Simulation summary

Formula & Space group & Theory & r2SCAN-calculated lowest optical vibrational frequency at Γ (minus sign for imaginary modes) [cm-1] & Highest optical phonon frequency at the Gamma point calculated with r2SCAN without LO/TO splitting [cm-1] & r2SCAN minimum phonon frequency ω$_{min}$ over cell-doubling modes (< 0 if imaginary) [cm-1] & r2SCAN imaginary soft-mode frequency (most negative value, 0 if none) [cm-1] & Maximum phonon frequency (r2SCAN) [cm-1] & ⟨ω$_{ph}$⟩ (r2SCAN) [cm-1] \\
\hline
YAgCs$_2$Cl$_6$ & Fm$\bar{3}$m & r2SCAN+rVV10, harmonic & 21 & 305 & 26 & 0 & 319 & 115 \\